Calculated properties

Q: What does LAK on r²SCAN geometries give for a Zn atom (bonded to 4 O; 2.98 Å from the defect) at interstitial H (charge -1; as H on metal; nearest metals Ga at 1.6 Å, Zn at 2.1 Å, Ga at 2.9 Å, Zn at 3.0 Å and Zn at 3.3 Å) in amorphous Ga-Zn-O with Ga:Zn = 1:1 (remark: such values missed their lab check; a learned potential made the glass; usually not the lowest form at this charge)?
A: The nuclear quadrupole coupling constant C_Q of ⁶⁷Zn is 16.7 MHz.

Task: estimate the LAK on r²SCAN geometries result for a Zn atom (bonded to 4 O; 3.48 Å from the defect) at an O vacancy (charge +2; the missing O was bonded to 1 In, 1 Ga and 2 Zn; nearest metals Ga at 2.2 Å, Zn at 2.2 Å, Zn at 2.3 Å, In at 2.5 Å and Zn at 2.9 Å) in amorphous In-Ga-Zn-O (In:Ga:Zn = 1:3:6) (remark: such values missed their lab check; a learned potential made the glass).
Answer: nuclear quadrupole coupling constant C_Q of ⁶⁷Zn 25.0 MHz

Task: estimate the HSE06 on r²SCAN geometries result for a Zn atom (bonded to 5 O; to 4 O without the defect; 2.31 Å from the defect) at interstitial H (charge +1; as a hydroxyl; nearest metals Zn at 2.3 Å, Zn at 2.3 Å, Zn at 2.6 Å, In at 2.6 Å and In at 2.8 Å) in amorphous In-Zn-O with In:Zn = 1:1 (remark: such values missed their lab check; a learned potential made the glass).
Answer: nuclear quadrupole coupling constant C_Q of ⁶⁷Zn -22.9 MHz

Q: What does r²SCAN give for a Zn atom (bonded to 4 O; to 5 O without the defect; 3.31 Å from the defect) at interstitial H (charge -1; as a hydroxyl; nearest metals Ga at 2.3 Å, Zn at 2.4 Å, In at 2.9 Å, Zn at 3.1 Å and In at 3.3 Å) in amorphous In-Ga-Zn-O (In:Ga:Zn = 2:1:2) (remark: such values missed their lab check; a learned potential made the glass; the structure isn't a minimum in HSE06; metals trap two of the electrons, and in HSE06 such forms are almost never as stable as charge +1; includes a lasting rearrangement of the glass)?
A: The nuclear quadrupole coupling constant C_Q of ⁶⁷Zn is -16.1 MHz and the η (EFG) is 0.77.

Q: What does HSE06 on r²SCAN geometries give for a Zn atom (bonded to 4 O at 1.90 to 2.06 Å) in amorphous In-Ga-Zn oxide (In:Ga:Zn = 2:1:3) (defect-free, quenched sample 4) (remark: such values missed their lab check; a learned potential made the glass)?
A: The nuclear quadrupole coupling constant C_Q of ⁶⁷Zn is 11.7 MHz.

Q: What does HSE06 on r²SCAN geometries give for a Zn atom (bonded to 4 O; 3.04 Å from the defect) at an O vacancy holding one H (charge +1; as H on metal; the missing O was bonded to 1 Ga and 2 Zn; nearest metals Zn at 1.7 Å, Zn at 1.8 Å, Ga at 2.9 Å, Zn at 3.0 Å and Zn at 3.5 Å) in amorphous Ga-Zn oxide (Ga:Zn = 1:5) (remark: such values missed their lab check; a learned potential made the glass; the sign means little, as η is near 1)?
A: The nuclear quadrupole coupling constant C_Q of ⁶⁷Zn is -26.6 MHz.

Task: estimate the r²SCAN result for a Zn atom (bonded to 4 O; 3.75 Å from the defect) at an O vacancy holding one H (charge -1; as H on metal; the missing O was bonded to 1 In and 3 Zn; nearest metals Zn at 1.9 Å, Zn at 2.1 Å, In at 2.3 Å, Zn at 2.4 Å and Zn at 2.8 Å) in amorphous In-Zn-O with In:Zn = 1:2 (remark: such values missed their lab check; a learned potential made the glass; it may ionize in a larger cell; metals trap two of the electrons, and in HSE06 such forms are almost never as stable as charge +1).
Answer: nuclear quadrupole coupling constant C_Q of ⁶⁷Zn -15.0 MHz and η (EFG) 0.81

Task: estimate the HSE06 on r²SCAN geometries result for a Zn atom (neighbours O at 1.92, 1.94 and 2.07 Å; H at 1.62 Å; nearest metal Zn at 2.73 Å; 1.62 Å from the defect) at an O vacancy holding one H (charge -1; as H on metal; the missing O was bonded to 1 In, 1 Ga and 2 Zn; nearest metals In at 2.0 Å, Zn at 2.0 Å, Zn at 2.1 Å, Ga at 2.2 Å and Zn at 3.4 Å) in amorphous In-Ga-Zn-O (In:Ga:Zn = 1:1:2) (remark: such values missed their lab check; a learned potential made the glass; metals trap two of the electrons, and in HSE06 such forms are almost never as stable as charge +1).
Answer: nuclear quadrupole coupling constant C_Q of ⁶⁷Zn 18.9 MHz and η (EFG) 0.17

Task: estimate the HSE06 on r²SCAN geometries result for a Zn atom (bonded to 4 O; 2.39 Å from the defect) at two interstitial H from a split H2 (charge 0; as one H on metal and a hydroxyl; the metals nearest to either H are Zn at 1.6 Å, Zn at 2.4 Å, Zn at 2.5 Å, In at 2.6 Å and In at 2.7 Å) in amorphous In-Zn-O with In:Zn = 1:5 (remark: such values missed their lab check; a learned potential made the glass; includes a lasting rearrangement of the glass).
Answer: nuclear quadrupole coupling constant C_Q of ⁶⁷Zn 17.8 MHz

Task: estimate the HSE06 on r²SCAN geometries result for a Zn atom (bonded to 4 O; 3.37 Å from the defect) at an O vacancy (charge 0; the missing O was bonded to 3 Zn; nearest metals Zn at 1.6 Å, Zn at 1.7 Å, Zn at 2.1 Å, Zn at 3.0 Å and Zn at 3.0 Å) in amorphous In-Ga-Zn-O (In:Ga:Zn = 1:1:4) (remark: such values missed their lab check; a learned potential made the glass).
Answer: nuclear quadrupole coupling constant C_Q of ⁶⁷Zn -16.7 MHz

Q: What does LAK on r²SCAN geometries give for a Zn atom (bonded to 4 O; 2.38 Å from the defect) at interstitial H (charge -1; as a hydroxyl; nearest metals Zn at 2.4 Å, Zn at 2.4 Å, Zn at 2.4 Å, Ga at 2.6 Å and In at 2.7 Å) in amorphous In-Ga-Zn-O (In:Ga:Zn = 1:3:2) (remark: such values missed their lab check; a learned potential made the glass; metals trap two of the electrons, and in HSE06 such forms are almost never as stable as charge +1; includes a lasting rearrangement of the glass)?
A: The nuclear quadrupole coupling constant C_Q of ⁶⁷Zn is -25.3 MHz.

Task: estimate the r²SCAN result for a Zn atom (bonded to 4 O; 3.43 Å from the defect) at an O vacancy (charge 0; the missing O was bonded to 1 Ga and 3 Zn; nearest metals Ga at 1.4 Å, Zn at 1.6 Å, Zn at 2.2 Å, Zn at 2.3 Å and Zn at 3.2 Å) in amorphous Ga-Zn-O with Ga:Zn = 1:2 (remark: such values missed their lab check; a learned potential made the glass).
Answer: nuclear quadrupole coupling constant C_Q of ⁶⁷Zn 39.0 MHz and η (EFG) 0.56

Q: What does r²SCAN give for a Zn atom (bonded to 4 O and 1 H; to 5 O without the defect; 1.97 Å from the defect) at an O vacancy holding one H (charge -1; as H on metal; the missing O was bonded to 1 In, 1 Ga and 2 Zn; nearest metals Zn at 1.9 Å, Zn at 2.0 Å, Ga at 2.2 Å, In at 2.2 Å and Ga at 3.4 Å) in amorphous In-Ga-Zn-O (In:Ga:Zn = 1:4:1) (remark: such values missed their lab check; a learned potential made the glass; metals trap two of the electrons, and in HSE06 such forms are almost never as stable as charge +1; includes a lasting rearrangement of the glass)?
A: The nuclear quadrupole coupling constant C_Q of ⁶⁷Zn is 16.9 MHz and the η (EFG) is 0.60.

Task: estimate the r²SCAN result for a Zn atom (bonded to 5 O; 3.90 Å from the defect) at an O vacancy (charge +2; the missing O was bonded to 3 Ga; nearest metals Ga at 2.6 Å, Ga at 2.7 Å, Ga at 2.8 Å, Ga at 3.0 Å and Ga at 3.4 Å) in amorphous Ga-Zn-O with Ga:Zn = 5:1 (remark: such values missed their lab check; a learned potential made the glass).
Answer: nuclear quadrupole coupling constant C_Q of ⁶⁷Zn -20.1 MHz and η (EFG) 0.51

Task: estimate the LAK on r²SCAN geometries result for a Zn atom (bonded to 5 O; 3.50 Å from the defect) at an O vacancy with one H 2.8 Å away (charge -1; as H on metal; the missing O was bonded to 3 In; the metals nearest to the vacant site are In at 1.4 Å, Zn at 2.0 Å, Zn at 2.4 Å, In at 2.5 Å and Zn at 3.2 Å) in amorphous In-Zn-O with In:Zn = 2:1 (remark: such values missed their lab check; a learned potential made the glass; the structure isn't a minimum in HSE06; it may ionize in a larger cell; metals trap two of the electrons, and in HSE06 such forms are almost never as stable as charge +1).
Answer: nuclear quadrupole coupling constant C_Q of ⁶⁷Zn -19.0 MHz

Task: estimate the r²SCAN result for a Zn atom (bonded to 4 O; 2.44 Å from the defect) at interstitial H (charge +1; as a hydroxyl; nearest metals Zn at 2.4 Å, Ga at 2.5 Å, In at 2.7 Å, In at 2.7 Å and In at 3.0 Å) in amorphous In-Ga-Zn oxide (In:Ga:Zn = 5:1:6) (remark: such values missed their lab check; a learned potential made the glass; includes a lasting rearrangement of the glass).
Answer: nuclear quadrupole coupling constant C_Q of ⁶⁷Zn 14.0 MHz and η (EFG) 0.83

Task: estimate the HSE06 on r²SCAN geometries result for a Zn atom (bonded to 4 O at 1.92 to 2.02 Å) in amorphous In-Ga-Zn oxide (In:Ga:Zn = 3:1:1) (defect-free, quenched sample 6) (remark: such values missed their lab check; a learned potential made the glass).
Answer: nuclear quadrupole coupling constant C_Q of ⁶⁷Zn -15.1 MHz

Task: estimate the LAK on r²SCAN geometries result for a Zn atom (bonded to 4 O; 3.03 Å from the defect) at an O vacancy holding one H (charge +1; as H on metal; the missing O was bonded to 2 Ga and 1 Zn; nearest metals Ga at 1.9 Å, Zn at 2.0 Å, Ga at 2.5 Å, Ga at 2.5 Å and Zn at 3.5 Å) in amorphous Ga-Zn-O with Ga:Zn = 2:1 (remark: such values missed their lab check; a learned potential made the glass; includes a lasting rearrangement of the glass).
Answer: nuclear quadrupole coupling constant C_Q of ⁶⁷Zn 10.0 MHz

Task: estimate the HSE06 on r²SCAN geometries result for a Zn atom (bonded to 4 O at 1.94 to 2.10 Å) (the lower in coupling of 2 such) in amorphous In-Zn oxide (In:Zn = 1:3) (defect-free, quenched sample 5) (remark: such values missed their lab check; a learned potential made the glass; the sign means little, as η is near 1).
Answer: nuclear quadrupole coupling constant C_Q of ⁶⁷Zn -21.5 MHz

Q: What does LAK on r²SCAN geometries give for a Zn atom (neighbours O at 1.92, 1.98 and 2.14 Å; H at 1.64 Å; nearest metal Zn at 2.72 Å; 1.64 Å from the defect) at an O vacancy with one H 4.2 Å away (charge -1; as H on metal; the missing O was bonded to 2 In, 1 Ga and 1 Zn; the metals nearest to the vacant site are In at 1.6 Å, In at 2.0 Å, Zn at 2.2 Å, Ga at 3.3 Å and Ga at 3.4 Å) in amorphous InGaZnO4 (remark: such values missed their lab check; a learned potential made the glass; metals trap two of the electrons, and in HSE06 such forms are almost never as stable as charge +1; the sign means little, as η is near 1)?
A: The nuclear quadrupole coupling constant C_Q of ⁶⁷Zn is 23.2 MHz and the η (EFG) is 0.93.

Q: What does HSE06 on r²SCAN geometries give for a Zn atom (bonded to 4 O at 1.90 to 2.19 Å) in amorphous In-Zn-O with In:Zn = 5:1 (defect-free, quenched sample 7) (remark: such values missed their lab check; a learned potential made the glass)?
A: The nuclear quadrupole coupling constant C_Q of ⁶⁷Zn is 29.7 MHz.

Task: estimate the HSE06 on r²SCAN geometries result for a Zn atom (bonded to 4 O at 1.93 to 1.99 Å) in amorphous In-Ga-Zn-O (In:Ga:Zn = 4:1:1) (defect-free, quenched sample 7) (remark: such values missed their lab check; a learned potential made the glass; the sign means little, as η is near 1).
Answer: nuclear quadrupole coupling constant C_Q of ⁶⁷Zn -15.8 MHz